DFT results

Compound, Symmetry, System, Functional, Remark, Result
diamond cubic silicon, No. 227, "Se-vacancy pair (Se_Si–v_Si), charge +1, spin 1/2, about Cs symmetry, nucleus: Se with 3 Si at 2.43 to 2.44 Å, part of the defect, 3.9 Å from the atom with the most spin", HSE06, -, net unpaired spin inside the atomic Voronoi polyhedron 0.009 electrons; s-projected spin magnetization within the atom's PAW sphere 0.001 electrons; Np↑ − Np↓ in the atom's PAW sphere 0.001 electrons; d contribution to the site's PAW-sphere spin magnetisation 0.001 electrons
beta-silicon nitride, -, "Si-vacancy pair (Si_N–v_N), charge -1, spin 1/2, on the N site with 3 Si at a mean 1.74 Å and the N site with 3 Si at a mean 1.74 Å, about C1 symmetry, nucleus: Si with 3 Si at 2.17 to 2.21 Å, part of the defect, 2.54 Å from the atom with the most spin", HSE06, this charge is never the stable one, net unpaired spin inside the atomic Voronoi polyhedron 0.102 electrons; s-projected spin magnetization within the atom's PAW sphere 0.017 electrons; Np↑ − Np↓ in the atom's PAW sphere 0.006 electrons; d contribution to the site's PAW-sphere spin magnetisation 0.014 electrons
zircon-type hafnium orthosilicate, -, "N substituting for O (N_O), charge +2, spin 1/2, about C1 symmetry, nucleus: Hf with 7 O at 2.01 to 2.46 Å and 1 N at 2.19 Å, 2.19 Å from the atom with the most spin", PBEsol on HSE06 geometries, "a lower, rearranged state exists", net unpaired spin inside the atomic Voronoi polyhedron -0.006 electrons
zinc blende SiGe, No. 216, "Cu substituting for Si (Cu_Si), an ordered alloy, charge -2, spin 1/2, about Cs symmetry, nucleus: Si with 4 Ge at 2.41 Å, 5.88 Å from the atom with the most spin, mean of 2 alike", r2SCAN on HSE06 geometries, -, net unpaired spin inside the atomic Voronoi polyhedron 0.038 electrons